Computed values

Pca2₁ ZrO2 with In on 6.25% and Nb on 6.25% of the cation sites, zero stress, one Zr28In2Nb2O64 special quasirandom structure (SQS); DFT-PBEsol (remark: not checked against measurements); lattice constant a: 5.258 Å; lattice constant b: 5.043 Å; lattice constant c: 5.071 Å
clean Ge(001) 2×1, reaction Si3H8(g) → SiH(SiH3)2* + H* (dissociative adsorption) at neighbouring atoms of two dimers in one row (bare Ge and bare Ge), in-plane supercell area 2.56 nm²; rev-vdW-DF2//r2SCAN+rVV10 (remark: not checked against measurements); adsorption energy before reaction (negative if bound): -0.63 eV; reaction energy (from the separated reactants to the product): -1.41 eV
a-SiO2 (4.1 OH/nm²), reaction O-H* + Mo(PhEt)2 → O-Mo(PhEt)(PhEt·H)* (Mo(PhEt)2 = bis(ethylbenzene)molybdenum) at a full inhibitor layer of (dimethylamino)trimethylsilane (bound by SiMe3(NMe2) + H* → SiC3H9* + C2H7N; 2.8 per nm²), less one molecule per cell,, in-plane cell area 1.45 nm²; rev-vdW-DF2//r2SCAN+rVV10 (remark: not checked against measurements; one patch of a glass that a learned potential made; the slab has a lower form); reaction energy (from the separated reactants to the adsorbed products): 0.14 eV
vacancy left by removing one Al atom from the Al/Zr-terminated (001) surface of CrB-type ZrAl, non-reconstructed surface; PBEsol + transition-state theory with r2SCAN vibrations (remark: the same calculation in r2SCAN missed its lab check on pure metals' adatoms; this ideal face wouldn't be stable in equilibrium); log10 of the defect's own diffusion coefficient in cm²/s at 300 °C (along [100]): -9.3; log10 of the surface mass-transport diffusivity δD in cm³/s at 100 °C (along [100], stoichiometric crystal): -30.9; log10 of the surface mass-transport diffusivity δD in cm³/s at 300 °C (along [100], stoichiometric crystal): -23.7; log10 of the surface mass-transport diffusivity δD in cm³/s at 400 °C (along [100], stoichiometric crystal): -21.7
orthorhombic titanium disilicide (space group Fddd), substitutional Nb impurity at the Si site (Nb_{Si}), a < b < c; PBEsol + defect scattering theory (remark: not checked against measurements); residual resistivity in the dilute limit (averaged over directions): 30.6 μΩ cm per at.%
Ru(0001) with 6.0×10¹⁴ Cl/cm² on its terrace, etch step *RuO3 + *Cl → RuO3Cl(g) (the Ru is an adatom, and takes Cl from the terrace), 1.01 nm² slab cell; transition-state theory on rev-vdW-DF2//r2SCAN+rVV10 (remark: not checked against measurements; a higher saddle may lie on the way; the products lie above the transition state; the saddle may be that of another motion); log10 of the rate constant of crossing the barrier in s⁻¹ (25 °C): -1.3; log10 of the rate constant of crossing the barrier in s⁻¹ (250 °C): 4.9; log10 of the rate constant of crossing the barrier in s⁻¹ (600 °C): 8.2
SiCl2I2 on tetragonal MoSi2(112) with Si termination; detailed balance with unit sticking on r2SCAN+rVV10//rev-vdW-DF2 (remark: the same calculation in rev-vdW-DF2 missed its lab check on binding energies; an adsorbate has partly split); log10 of the desorption rate constant in s⁻¹ (200 °C): 8.9; log10 of the desorption rate constant in s⁻¹ (300 °C): 10.1; log10 of the desorption rate constant in s⁻¹ (400 °C): 10.9
elemental silicon-I, pair made of Sn at a substitutional site and a monovacancy (Sn_{Si}–V_{Si}), charge 0, spin 1, about D3d symmetry, nucleus: Si with 4 Si at 2.36 to 2.39 Å, 3.92 Å from the atom with the most spin, mean of 6 alike; hybrid DFT (HSE06) (remark: the ground state is unsure); net spin on the atom (in its Voronoi cell): 0.013 electrons; net s spin on the atom (in its PAW sphere): 0.001 electrons; net p spin on the atom (in its PAW sphere): 0.005 electrons
ZrO2:Gd (Pca2₁, 12.5% cation-site substitution, 3.12% of O sites vacant for charge balance), one Zr28Gd4O62 quasi-random supercell as a single-domain (111) film, equibiaxial strain of 0%, Voigt axes set with 1 on the long axis and 3 on the polarization vector counted from the fluorite structure; r2SCAN+rVV10 (remark: a more distorted form of the stress-free polar phase is lower; functionals disagree widely); clamped-ion piezoelectric constant e33: 0.54 C/m²; internal-strain part of the piezoelectric constant e33: -1.52 C/m²
isolated Ta⁰–Pt⁰ atom pair, unrestricted formalism, lowest electronic state obtained; scalar-relativistic Hartree-Fock (remark: unlike r2SCAN's); net number of unpaired spins (0.7 Å apart): 3; net number of unpaired spins (1.5 Å apart): 3; net number of unpaired spins (1.6 Å apart): 3; net number of unpaired spins (1.8 Å apart): 3; net number of unpaired spins (2 Å apart): 3
a-InGaZnO (In:Ga:Zn = 1:1:4), interstitial H (charge 0; with a neutral H atom or a hole on O); DFT (r2SCAN) (remark: not checked against measurements; a learned potential made the glass; such forms are almost never the stable ones; most sites ionize in HSE06); standard deviation of the whole ESR pattern from In, Ga and H hyperfine splittings (mean over 8 sites): 15.2 mT; standard deviation of the whole ESR pattern from In, Ga and H hyperfine splittings (lowest of 8 sites): 11.2 mT; standard deviation of the whole ESR pattern from In, Ga and H hyperfine splittings (highest of 8 sites): 25.3 mT; scatter (1σ) of the standard deviation of the whole ESR pattern from In, Ga and H hyperfine splittings (over 8 sites): 4.7 mT
hexagonal ScNiSn (space group P-62m), after r2SCAN structural relaxation; LAK; product ρλ of resistivity and mean free path (constant mean free path, along a): 202 ×10⁻¹⁶ Ω m²; product ρλ of resistivity and mean free path (constant mean free path, along c): 9.94 ×10⁻¹⁶ Ω m²; product ρλ of resistivity and mean free path (constant mean free path, from the conductivity's mean over directions): 27.1 ×10⁻¹⁶ Ω m²